Task: estimate the hybrid DFT (HSE06) result for N on O's site next to interstitial H in bixbyite In2O3 [Ia-3] (in its lowest form at each charge) (remark: not checked against measurements).
Answer: lowest principal value of the elastic dipole (positive if it expands the crystal) (charge 0) 2.7 eV, middle principal value of the elastic dipole (positive if it expands the crystal) (charge 0) 3.6 eV and highest principal value of the elastic dipole (positive if it expands the crystal) (charge 0) 4.9 eV

Task: estimate the hybrid DFT (HSE06) result for the complex formed by substitutional carbon on the oxygen site and substitutional magnesium on the hafnium site (CO–MgHf) in monoclinic hafnium oxide [P2$_{1}$/c] (minimum-energy configuration at every charge state) (remark: not checked against measurements).
Answer: lowest principal value of the elastic dipole (positive if it expands the crystal) (charge +2, Fermi level at the valence band top) -0.7 eV, middle principal value of the elastic dipole (positive if it expands the crystal) (charge +2, Fermi level at the valence band top) 3.1 eV and highest principal value of the elastic dipole (positive if it expands the crystal) (charge +2, Fermi level at the valence band top) 5.8 eV

Q: What does hybrid DFT (HSE06) give for the complex formed by an oxygen vacancy and a tin vacancy (VO–VSn) in cassiterite (tin dioxide) (minimum-energy configuration at every charge state) (remark: not checked against measurements)?
A: The lowest principal value of the elastic dipole (positive if it expands the crystal) (charge -2, Fermi level at the valence band top) is 3.6 eV, the middle principal value of the elastic dipole (positive if it expands the crystal) (charge -2, Fermi level at the valence band top) is 5.9 eV and the highest principal value of the elastic dipole (positive if it expands the crystal) (charge -2, Fermi level at the valence band top) is 16.3 eV.

Q: What does hybrid DFT (HSE06) give for F on O's site next to a vacancy of O in alpha-quartz SiO2 [P3221] (in its lowest form at each charge) (remark: not checked against measurements)?
A: The lowest principal value of the elastic dipole (positive if it expands the crystal) (charge +1, Fermi level at the valence band top) is -10.5 eV, the middle principal value of the elastic dipole (positive if it expands the crystal) (charge +1, Fermi level at the valence band top) is -0.9 eV and the highest principal value of the elastic dipole (positive if it expands the crystal) (charge +1, Fermi level at the valence band top) is 1.6 eV.

Task: estimate the DFT (r2SCAN) result for substitutional palladium on the silicon site (PdSi) in 4H-silicon carbide [P6$_{3}$mc] (minimum-energy configuration at every charge state) (remark: not checked against measurements).
Answer: lowest principal value of the elastic dipole (positive if it expands the crystal) (charge 0) 4.0 eV, middle principal value of the elastic dipole (positive if it expands the crystal) (charge 0) 11.5 eV and highest principal value of the elastic dipole (positive if it expands the crystal) (charge 0) 12.0 eV

Q: What does hybrid DFT (HSE06) give for the complex formed by substitutional boron on the indium site and the hydrogen interstitial (B$_{\mathrm{In}}$–H$_{\mathrm{i}}$) in indium phosphide (minimum-energy configuration at every charge state)?
A: The lowest principal value of the elastic dipole (positive if it expands the crystal) (charge +1, Fermi level at the valence band top) is -10.5 eV, the middle principal value of the elastic dipole (positive if it expands the crystal) (charge +1, Fermi level at the valence band top) is -10.5 eV and the highest principal value of the elastic dipole (positive if it expands the crystal) (charge +1, Fermi level at the valence band top) is 0.3 eV.

Q: What does RPBE give for substitutional indium on the aluminum site (InAl) in L12 scandium trialuminide [Pm$\bar{3}$m] (remark: not checked against measurements)?
A: The lowest principal value of the elastic dipole (positive if it expands the crystal) is 3.5 eV, the middle principal value of the elastic dipole (positive if it expands the crystal) is 4.3 eV and the highest principal value of the elastic dipole (positive if it expands the crystal) is 4.3 eV.

Q: What does DFT (r2SCAN) give for substitutional titanium on the gallium site (TiGa) in monoclinic IGZO [P2/m] (ordered-cation model, ground-state structure for each q) (remark: not checked against measurements)?
A: The lowest principal value of the elastic dipole (positive if it expands the crystal) (charge +1, Fermi level at the valence band top) is 1.2 eV, the middle principal value of the elastic dipole (positive if it expands the crystal) (charge +1, Fermi level at the valence band top) is 2.0 eV and the highest principal value of the elastic dipole (positive if it expands the crystal) (charge +1, Fermi level at the valence band top) is 8.5 eV.

Q: What does DD-r²SCAN give for the complex formed by substitutional oxygen on the nitrogen site and a boron vacancy (ON–VB) in c-boron nitride (minimum-energy configuration at every charge state) (remark: not checked against measurements)?
A: The lowest principal value of the elastic dipole (positive if it expands the crystal) (charge -1, Fermi level at the valence band top) is -2.7 eV, the middle principal value of the elastic dipole (positive if it expands the crystal) (charge -1, Fermi level at the valence band top) is 5.3 eV and the highest principal value of the elastic dipole (positive if it expands the crystal) (charge -1, Fermi level at the valence band top) is 6.1 eV.

Q: What does DD-r²SCAN give for the complex formed by substitutional aluminum and substitutional indium (AlSi–InSi) in silicon (minimum-energy configuration at every charge state)?
A: The lowest principal value of the elastic dipole (positive if it expands the crystal) (charge 0) is 0.8 eV, the middle principal value of the elastic dipole (positive if it expands the crystal) (charge 0) is 15.5 eV and the highest principal value of the elastic dipole (positive if it expands the crystal) (charge 0) is 15.5 eV.

Q: What does hybrid DFT (HSE06) give for a vacancy of N next to a vacancy of Si in β-Si3N4 [P63/m] (in its lowest form at each charge) (remark: not checked against measurements)?
A: The lowest principal value of the elastic dipole (positive if it expands the crystal) (charge -1, Fermi level at the valence band top) is -24.2 eV, the middle principal value of the elastic dipole (positive if it expands the crystal) (charge -1, Fermi level at the valence band top) is -7.7 eV and the highest principal value of the elastic dipole (positive if it expands the crystal) (charge -1, Fermi level at the valence band top) is -4.6 eV.

Task: estimate the hybrid DFT (HSE06) result for a nitrogen vacancy (VN) in gallium nitride (minimum-energy configuration at every charge state) (remark: not checked against measurements).
Answer: lowest principal value of the elastic dipole (positive if it expands the crystal) (charge +3, Fermi level at the valence band top) 9.2 eV, middle principal value of the elastic dipole (positive if it expands the crystal) (charge +3, Fermi level at the valence band top) 18.7 eV and highest principal value of the elastic dipole (positive if it expands the crystal) (charge +3, Fermi level at the valence band top) 18.7 eV